Computed values

Within r²SCAN, Sn4Hg2S3Te3 in Pm, #6 is found to have a ΔEf of -0.26 eV atom⁻¹.